DFT results

Q: What does PBEsol+SOC give for HfMnCu3Zn (R3m) (remark: not the ground state; doubtful: it includes the strain energy of another functional's geometry)?
A: The mixing energy relative to HfCu₄Zn and HfMn₄Zn in the F4̄3m structure is 147.0 meV atom⁻¹.

Q: What does GFN1-xTB (tight binding) give for B1 GaP?
A: The total energy per atom referenced to the zinc-blende (B3) structure is 353.5 meV atom⁻¹.

Q: What does r2SCAN give for ZrTiSi₂O₈ (C222)?
A: The calculated E_gap is 2.70 eV.

Task: estimate the PET-OMat-S (machine-learned potential) result for EuMg₆In₂ (P4/mmm).
Answer: bulk modulus B0 34 GPa

Task: estimate the rev-vdW-DF2 result for Mg2Zr2Al (I4/mmm).
Answer: electronic density of states near the Fermi level (within about 0.2 eV) 0.624 states/eV per atom

Q: What does GAM give for La2Zn2PSbO2 (P4mm) (-1.5% uniaxial strain along [100])?
A: The strain energy is 2.132 meV atom⁻¹ and the uniaxial stress (tension positive) is -1.850 GPa.

Q: What does LDA give for HgSiF₆ (R3̄) (in the HgGeF₆ lattice)?
A: The calculated min. direct gap is 3.246 eV.

Q: What does SevenNet-0 (machine-learned potential) give for SnTiSi₂O₇ (C2)?
A: The formation energy per atom is -2.55 eV/atom.